Calculations on the (110) surface of CsCl-type IrGa (Pm-3m) with PET-MAD, on structures that it relaxed and DFT didn't (remark: on (110), nearest to Ir) yield a dissociative adsorption energy of H₂ with fragments on neighboring sites, relaxed and evaluated with a machine-learned potential of -0.89 eV.